Simulation summary

Si at the Σ9 (114)[1-10] symmetric tilt grain boundary in fcc Ir, substituting for Ir 3.0 Å from the boundary plane, one solute atom per 1.25 nm² by DFT (r2SCAN) (remark: this method missed its lab check) → energy change on moving the solute from a substitutional site in bulk Ir to the segregation site -0.67 eV